DFT results

r2SCAN-D4//ωB97X-D3(BJ) run on the gas-phase dissociative ionization e⁻ + CuCp(OH2) → CuCp + H2O⁺ + 2 e⁻ (remark: not checked against measurements) finished: thermochemical onset at 0 K = 13.39 eV
B2GP-PLYP-D3(BJ)//ωB97X-D3(BJ) run on gas-phase dissociative electron attachment e⁻ + BMe2(NEtMe) → BMe2⁻ + NEtMe (remark: not checked against measurements) finished: thermochemical onset at 0 K = 5.25 eV
ωB97M-V//ωB97X-D3(BJ) run on gas-phase dissociative electron attachment e⁻ + GeMeCl3 → GeCl3 + CH3⁻ (remark: not checked against measurements) finished: thermochemical onset at 0 K = 3.29 eV
B2GP-PLYP-D3(BJ)//ωB97X-D3(BJ) run on gas-phase DEA reaction CrCl3 + e⁻ → CrCl2⁻ + Cl (remark: not checked against measurements) finished: thermochemical onset at 0 K = 0.27 eV